Formula, Symmetry, System, Method, Result
In₈S₃Se₂Te₃, Cm, "neutral In-on-Te antisite (InTe) (site 1 of 3), 48-atom cell", r2SCAN+SOC, electronic density of states near the Fermi level (within about 0.4 eV) 0.314 states/eV per atom
SSe₄TeTi₃, Cm, -, HSE06+D3(BJ), electronic density of states near the Fermi level (within about 0.4 eV) 0.186 states/eV per atom
Co₂NiTi, P4/mmm, "neutral Co-on-Ni antisite (CoNi), 32-atom cell", DFT (PBEsol), electronic density of states near the Fermi level (within about 0.4 eV) 1.020 states/eV per atom; spin polarization near the Fermi level -43.93 %; cell spin magnetic moment 14 μB; maximum local spin moment 0.946 μB
Ga₆Mn, Cmcm, -, hybrid DFT (HSE06), electronic density of states near the Fermi level (within about 0.4 eV) 0.209 states/eV per atom